Within PBEsol, ZnKN3O6 in R3 (cell parameters taken from KCdN3O6) is found to have a calculated E_g of 2.25 eV.